First-principles data

Compound & Case & Functional & Remark & Result \\
\hline
Si–Cl cleavage reaction of Si(OH)₃-Cl with OH⁻ in water & 3 further explicit waters, etchant at 1 mol/L, direct path with no adduct & ωB97M-V/C-PCM//B3LYP-D4 & this method missed its lab check & Gibbs free energy of activation ΔG‡ at 25 °C for the greatest climb from the reactants or any previously reached minimum 39.5 kJ/mol; base-10 logarithm of the per-bond Eyring rate in s⁻¹ at 25 °C and an etchant concentration of 1 mol L⁻¹ 5.9 \\
B–O bond scission via acidic hydrolysis with H₃O⁺(aq) in the B(OH)₂–OSi(OH)₃ cluster model of borosilicate glass & no further explicit waters, etchant at 1 mol/L, associative path & PBE0-D3(BJ)/SMD//B3LYP-D4 & this method missed its lab check; with so few waters the separated reactants lie too high, so the etchant seems too reactive & Gibbs free energy of activation ΔG‡ at 25 °C for the greatest climb from the reactants or any previously reached minimum 87.2 kJ/mol; base-10 logarithm of the per-bond Eyring rate in s⁻¹ at 25 °C and an etchant concentration of 1 mol L⁻¹ -2.5 \\
aqueous cleavage of the P-O bond of [P(O)(OH)2-OP(O)2(OH)]⁻ by water & 3 further explicit waters, in pure water, direct path with no adduct & ωB97M-V/SMD//B3LYP-D4 & this method missed its lab check & Gibbs free energy of activation ΔG‡ at 25 °C for the greatest climb from the reactants or any previously reached minimum 118.4 kJ/mol; decadic logarithm of the Eyring–Polanyi rate per bond in s⁻¹ at 25 °C in neat water -8.0 \\
Sc–O bond cleavage in Sc(OH)₂(H₂O)-OSc(OH)₂(H₂O) (a cluster model of Sc₂O₃) by HCl in aqueous solution & 3 further explicit waters, etchant at 1 mol/L, its parts already together, a path on which the metal first binds the new group & ωB97M-V/SMD//B3LYP-D4 & this method missed its lab check; the metal has fewer neighbors than in many solids, so may react far more easily than its film; the metal may hold too few waters; ωB97M-V's barriers on metals are below measured ones; forms with a further bridge, which can be much lower, were left out & Gibbs free energy of activation ΔG‡ at 25 °C for the greatest climb from the reactants or any previously reached minimum 70.8 kJ/mol; decadic logarithm of the Eyring–Polanyi rate per bond in s⁻¹ at 25 °C with the pre-formed etchant complex at 1 mol dm⁻³ 0.4 \\
aqueous cleavage of the Si-H bond of SiH-H on an edge of a ten-atom cage cut from silicon and capped with H, as on a (100) face (a cluster model of silicon) by HF & 3 further explicit waters, etchant at 1 mol/L, associative path & r2SCAN-D4/SMD//B3LYP-D4 & this method missed its lab check & Gibbs free energy of activation ΔG‡ at 25 °C for the greatest climb from the reactants or any previously reached minimum 75.2 kJ/mol; base-10 logarithm of the per-bond Eyring rate in s⁻¹ at 25 °C and an etchant concentration of 1 mol L⁻¹ -0.4 \\
Si–N bond cleavage by HF at Si(NH₂)₂-NH in the Si(NH₂)₂NH(SiH₂NH)₃ ring (silicon nitride cluster model) in aqueous solution & 3 further explicit waters, etchant at 1 mol/L, an alternative to the lowest path found, associative path & ωB97M-V/C-PCM//B3LYP-D4 & this method missed its lab check; ωB97M-V's Si-N barriers are far below those from measured etch rates & Gibbs free energy of activation ΔG‡ at 25 °C for the greatest climb from the reactants or any previously reached minimum 62.0 kJ/mol \\
the aqueous cleavage of the Si-O bond of Si(OH)F2-OSiH3 (a cluster model of SiO2) by F⁻ & 3 further explicit waters, etchant at 1 mol/L, associative path & DLPNO-CCSD(T)/CBS//B3LYP-D4 plus ωB97M-V/SMD solvation & this method missed its lab check & Gibbs free energy of activation ΔG‡ at 25 °C for the greatest climb from the reactants or any previously reached minimum 81.4 kJ/mol; base-10 logarithm of the per-bond Eyring rate in s⁻¹ at 25 °C and an etchant concentration of 1 mol L⁻¹ -1.5 \\
Zr–N bond cleavage in Zr(OH)₃-NH₂ (a cluster model of an oxidized zirconium nitride surface) by H₃PO₄ in aqueous solution & 3 further explicit waters, etchant at 1 mol/L, a path on which the metal first binds the new group & PBE0-D3(BJ)/SMD//B3LYP-D4 & this method missed its lab check; the metal has fewer neighbors than in many solids, so may react far more easily than its film; the metal may hold too few waters; ωB97M-V's barriers on metals are below measured ones & Gibbs free energy of activation ΔG‡ at 25 °C for the greatest climb from the reactants or any previously reached minimum 44.1 kJ/mol; base-10 logarithm of the per-bond Eyring rate in s⁻¹ at 25 °C and an etchant concentration of 1 mol L⁻¹ 5.1 \\
the aqueous cleavage of the Hf-O bond of Hf(OH)2F-OHf(OH)3 (a cluster model of HfO2) by H3PO4 & 3 further explicit waters, etchant at 1 mol/L, a path on which the metal first binds the new group & ωB97M-V/C-PCM//B3LYP-D4 & this method missed its lab check; the metal has fewer neighbors than in many solids, so may react far more easily than its film; the metal may hold too few waters; ωB97M-V's barriers on metals are below measured ones; forms with a further bridge, which can be much lower, were left out & Gibbs free energy of activation ΔG‡ at 25 °C for the greatest climb from the reactants or any previously reached minimum 89.0 kJ/mol; base-10 logarithm of the per-bond Eyring rate in s⁻¹ at 25 °C and an etchant concentration of 1 mol L⁻¹ -2.8 \\
Si–C bond cleavage in Si(OH)₃-CH₂SiH₃ (SiC or SiCO cluster model) via acid hydrolysis with H₃O⁺ in water & 6 further explicit waters, etchant at 1 mol/L, direct path with no adduct & r2SCAN-D4/SMD//B3LYP-D4 & this method missed its lab check; probably too high, as the hydronium must stay beside the bond & Gibbs free energy of activation ΔG‡ at 25 °C for the greatest climb from the reactants or any previously reached minimum 140.1 kJ/mol; base-10 logarithm of the per-bond Eyring rate in s⁻¹ at 25 °C and an etchant concentration of 1 mol L⁻¹ -11.7 \\
aqueous reaction Si(OH)₃-OH + H₂SO₄ (Si-O bond cleavage) & 3 further explicit waters, etchant at 1 mol/L, its parts already together, associative path & ωB97M-V/SMD//B3LYP-D4 & this method missed its lab check & Gibbs free energy of activation ΔG‡ at 25 °C for the greatest climb from the reactants or any previously reached minimum 50.1 kJ/mol; decadic logarithm of the Eyring–Polanyi rate per bond in s⁻¹ at 25 °C with the pre-formed etchant complex at 1 mol dm⁻³ 4.0 \\
aqueous-phase H₃O⁺-promoted hydrolysis of the Si–O linkage in Si(OCH₃)₂(CH₂CH₂CH₃)-OCH₃ & 3 further explicit waters, etchant at 1 mol/L, associative path & ωB97M-V/C-PCM//B3LYP-D4 & this method missed its lab check; probably too high, as the hydronium must stay beside the bond & Gibbs free energy of activation ΔG‡ at 25 °C for the greatest climb from the reactants or any previously reached minimum 82.7 kJ/mol; base-10 logarithm of the per-bond Eyring rate in s⁻¹ at 25 °C and an etchant concentration of 1 mol L⁻¹ -1.7 \\
the aqueous cleavage of the Ga-N bond of GaCl2(H2O)-NH2 (a cluster model of GaN) by acid hydrolysis with H3O⁺ & 3 further explicit waters, etchant at 1 mol/L, hydrolysis & LC-ωPBE-D3(BJ)/SMD//B3LYP-D4 & this method missed its lab check; the metal has fewer neighbors than in many solids, so may react far more easily than its film; the metal may hold too few waters; ωB97M-V's barriers on metals are below measured ones & Gibbs free energy of activation ΔG‡ at 25 °C for the greatest climb from the reactants or any previously reached minimum 64.2 kJ/mol; base-10 logarithm of the per-bond Eyring rate in s⁻¹ at 25 °C and an etchant concentration of 1 mol L⁻¹ 1.5 \\
aqueous cleavage of the Ge-Ge bond of GeH3-GeH3 (a cluster model of germanium) by water & 3 further explicit waters, in pure water, direct path with no adduct & r2SCAN-D4/SMD//B3LYP-D4 & this method missed its lab check; rough, as its top isn't a saddle; ωB97M-V's barriers for Ge and SiGe are far above those from measured etch rates & Gibbs free energy of activation ΔG‡ at 25 °C for the greatest climb from the reactants or any previously reached minimum 165.3 kJ/mol; decadic logarithm of the Eyring–Polanyi rate per bond in s⁻¹ at 25 °C in neat water -16.2 \\
Si-O scission by HF (aqueous, HSQ cluster model SiH₂(OSiH₃)-OSiH₃) & 3 further explicit waters, etchant at 1 mol/L, associative path & DLPNO-CCSD(T)/CBS//B3LYP-D4 plus ωB97M-V/SMD solvation & this method missed its lab check & Gibbs free energy of activation ΔG‡ at 25 °C for the greatest climb from the reactants or any previously reached minimum 65.8 kJ/mol; base-10 logarithm of the per-bond Eyring rate in s⁻¹ at 25 °C and an etchant concentration of 1 mol L⁻¹ 1.3 \\
aqueous oxidation of the Si-Si bond of SiH2-SiH2 in the ring SiH2(SiH2)3 (a cluster model of amorphous silicon) by HO2⁻ & 3 further explicit waters, etchant at 1 mol/L, an alternative to the lowest path found, multistep oxidation & PBE0-D3(BJ)/SMD//B3LYP-D4 & this method missed its lab check & Gibbs free energy of activation ΔG‡ at 25 °C for the greatest climb from the reactants or any previously reached minimum 28.6 kJ/mol \\